| crystal | symmetry | system | method | volume [Å³ per atom] |
|---|---|---|---|---|
| LuIn2Bi2As | P-6m2 | at 0.5 GPa | DFT-LDA | 34.2 |